First-principles data

We ran WC on a (100) slab of ZnHgMg₂S₄ (I4̄2m, no. 121) (8.5 Å film) and found that its electron affinity (EA) is 3.49 eV.
When a (001) slab of alpha-Cu₂BaS₂ (5.1 Å film) is calculated with GGA-PBEsol, the electron affinity (EA) is 3.17 eV.
We ran N12 on a (110) slab of Cs₂Sb (Pnma, no. 62) (8.8 Å film) and found that its electron affinity (EA) is 1.11 eV.
When a sheet of Hf2SSe3 (P21/m) (2 layers) is calculated with TASK, the electron affinity (EA) is 4.58 eV.